Calculated properties

crystal	case	theory	change in the cell's outward dipole (after the step, with any gaseous product gone, from the surface before the step) [e Å]
(11-20) surface of AlN, otherwise clean	reaction H2O(g) + H* → OH* + H2(g) (exchange with a surface group; the molecule's H atom bonds to the surface group's H atom, and the rest of the molecule stays on the surface) at a surface Al atom, computational cell spanning 1.07 nm^2	r²SCAN+rVV10	-0.09
hydrogen-terminated silicon (110) with one Si-H bond per top-layer atom	etch step (*Si)(*SiH)2SiF + H2O2(g) → (*Si)(*SiH)SiF(OH) + *SiH(OH) (H2O2 breaking the Si-Si chain bond), lateral cell size: 1.25 nm²	r²SCAN+rVV10	0.15